compound & space group & method & result \\
\hline
Y2Co3NiP4 & P-4m2 & r2SCAN meta-GGA & average atomic basin volume of yttrium from Bader analysis 13.6 Å3; average atomic basin volume of cobalt from Bader analysis 11.6 Å3; average atomic basin volume of nickel from Bader analysis 12.2 Å3; average atomic basin volume of phosphorus from Bader analysis 16.1 Å3 \\
Os2La10Br15 & P-1 & r2SCAN+rVV10 & average atomic basin volume of lanthanum from Bader analysis 23.8 Å3; average atomic basin volume of osmium from Bader analysis 36.6 Å3; average atomic basin volume of bromine from Bader analysis 41.5 Å3 \\
K2GeBr4 & Fdd2 & r2SCAN+rVV10 & average atomic basin volume of potassium from Bader analysis 21.5 Å3; average atomic basin volume of germanium from Bader analysis 20.2 Å3; average atomic basin volume of bromine from Bader analysis 40.3 Å3 \\
Sn5Pt3Ba2 & Ibam & r2SCAN meta-GGA & average atomic basin volume of barium from Bader analysis 26.2 Å3; average atomic basin volume of platinum from Bader analysis 27.4 Å3; average atomic basin volume of tin from Bader analysis 24.0 Å3 \\